At the DFT-r2SCAN level, potassium bismuth oxide (KBiO2) [C2/c] (remark: without LO-TO splitting) shows a highest optical phonon frequency at Γ of 538 cm^-1.
At the DFT-r2SCAN level, NaBTiO4 [I-4] shows a lattice parameter a of 4.920 angstrom, a cell parameter along the c axis of 7.287 angstrom, a calculated density of 2.742 g/cm^3 and an avg. NN distance rNN of 1.650 angstrom.
According to rVV10, B3P2N [Cmcm] has an atomic volume of 13.9 A^3/atom.
At the MACE-MPA-0 (machine-learned potential) level, palladium nickel indium antimonide (PdNi2InSb) [P3m1] (under an applied pressure of 10 GPa) (remark: without LO-TO splitting) shows a highest optical phonon frequency at Γ of 281 cm^-1.